DFT results

Task: estimate the PBEsol result for the (100) surface of Sc2O3 (#12) (11.3 Å film).
Answer: IP 6.53 eV

Task: estimate the PBEsol result for the (10-10) surface of CoAl (#166) (5.4 Å film).
Answer: average distance from each atom to its closest neighbor 2.377 Å, extent of the slab's atomic coordinates along the surface normal 4.670 Å and minimum nearest-neighbour distance 2.327 Å

Measurements on bulk Al2O3 (θ, C2/m) find a band gap of 7.4 eV.
Q: What does HSE06@PBE give for the (100) surface of θ-Al2O3 (C2/m) (5.7 Å film)?
A: The theoretical bandgap is 6.11 eV.

Task: estimate the r²SCAN+rVV10 result for neutral H in an interstitial position in MoVS2Se2 (#156) (24-atom cell, from the pure elements) (remark: doubtful: it includes the strain energy of another functional's geometry).
Answer: E_f 0.12 eV

Task: estimate the PBEsol result for a two-dimensional (2D) nanosheet of ordered In0.375Ga0.625Se (remark: doubtful: the cell and its end members may not have kept one structure).
Answer: alloy formation energy referenced to the corresponding InSe and GaSe sheets 10.83 meV/atom

Task: estimate the PET-OMAD-S (machine-learned potential) result for a neutral Zn-on-Hf antisite defect in C15 HfZn2 (24-atom cell, Zn-rich).
Answer: E_f -0.10 eV

Task: estimate the BLYP result for the (001) surface of α-cristobalite-like CO2 (12.7 Å film).
Answer: IP 9.10 eV

Measurements on GaSe (phase not stated) find an electron affinity of 3.35 eV.
Q: What does r²SCAN+D3(BJ) give for a two-dimensional (2D) nanosheet of gamma-GaSe (#160) (1 layer)?
A: The CBM depth below vacuum is 3.61 eV.

Task: estimate the PBE result for Sb substituting for Ru in RuO2 (#136) (1 in 8).
Answer: DOS within ~0.4 eV of EF 0.586 states/eV per atom

Q: What does r2SCAN give for Nb3CN2 (Amm2)?
A: The unit cell dimension a is 2.925 Å, the b-axis lattice constant is 9.211 Å, the lattice parameter c is 5.219 Å, the ρ is 7.527 g cm⁻³, the average distance from each atom to its closest neighbor is 2.093 Å and the minimum nearest-neighbour distance is 2.039 Å.

Q: What does r²SCAN+SOC give for the (11-20) surface of Nb2CSb MAX phase (P63/mmc) (6.6 Å film)?
A: The DOS within ~0.2 eV of EF is 0.626 states/eV per atom.

Task: estimate the SevenNet-l3i5+D3(BJ) (machine-learned potential) result for a neutral O interstitial in Ag5O6I (R-3c) (24-atom cell, from the pure elements).
Answer: E_f 1.30 eV